Computed values

- amorphous HfO2 with 6.7 OH per nm², carrying the product of Mo(CO)6 → Mo(CO)5* + CO, reaction Mo(CO)5* + H2 → Mo(CO)4(H2)* + CO, 1.19 nm² cell: HSE06-D3(BJ)//r2SCAN+rVV10 (remark: not checked against measurements; one patch of a glass that a learned potential made; the ligand could probably leave far faster unaided) activation barrier (from the adsorbed state) 1.17 eV, transition-state energy (relative to the separated reactants) 1.04 eV
- pristine TiN(100), reaction Si2Cl6 → SiCl3* + SiCl3* at a full inhibitor layer of aniline (bound by aniline → C6H6N* + ½ H2; 4.5 per nm²), 1.78 nm² of surface per supercell: rev-vdW-DF2//r2SCAN+rVV10 (remark: not checked against measurements; a higher saddle may lie on the way; its electronic state is in doubt; other bonds change too; the inhibitors move aside, over an unknown barrier) activation barrier (from the adsorbed state) 3.08 eV
- methylated amorphous SiO2 (a model of SiOCH), with 2.8 Si-CH3 and 1.4 OH per nm², carrying the product of Mo(CO)6 → Mo(CO)5* + CO, reaction Mo(CO)5* + H2 → Mo(CO)5(H2) (which leaves the surface), 1.45 nm² cell: ωB97M-V//r2SCAN+rVV10 (remark: not checked against measurements; one patch of a glass that a learned potential made; the slab may have a lower form) activation barrier (from the adsorbed state) 0.48 eV, transition-state energy (relative to the separated reactants) 0.37 eV, reaction energy (from the separated reactants to the adsorbed products) -0.11 eV, reaction energy (from the separated reactants to the separated products) 0.40 eV, desorption energy of the gaseous product 0.50 eV